First-principles data

According to DFT (PBEsol), rhombohedral Cu₂NiAg (space group R3̄m) has a formation energy per atom of 0.12 eV atom⁻¹.

At the r2SCAN meta-GGA level, tetragonal sodium bismuth titanate (space group P4mm) (remark: doubtful) shows an effective mass of electrons of 0.85 mₑ.